Calculated properties

When YMg3Sn6 in P2_1/m, #11 is calculated with r²SCAN, the volume is 25.4 Å^3/atom.
We ran r2SCAN+rVV10 on Tl2TcBr4Cl2 in C2/m, #12 and found that its electron effective mass m* is 1.60 m_0.